First-principles data

Ca<sub>2</sub>Bi<sub>2</sub>O<sub>7</sub> (P3<sub>1</sub>21, No. 152) by r2SCAN meta-GGA => density 6.54 g/cm³, energy above competing phases -24 meV/atom, cohesive energy 4.47 eV/atom
Ag<sub>2</sub>In<sub>8</sub>As<sub>7</sub>Te<sub>3</sub> (C2, No. 5) by r2SCAN meta-GGA => volume 29.9 Å³/atom